Calculated properties

Calculations on B on Ge's site in alpha-quartz GeO2 [P3121] (charge +1, spin 1, about C1 symmetry, nucleus: Ge with 4 O at 1.72 to 1.83 Å, 4.13 Å from the atom with the most spin) with DD-PBE0 on HSE06 geometries (remark: a lower, rearranged state exists) yield a ⁷³Ge NQCC (eQV_zz/h) of -44.2 MHz and a local spin population from Voronoi analysis of -0.008 electrons.